Calculated properties

Nb2Au3Cu3Se8 in R3m by DFT-HSE06 => E_f -0.55 eV atom⁻¹
Sn2TiCd9Na6O18 in C2 by DFT-HSE06 => magnetic moment per atom 0.00 μ_B/atom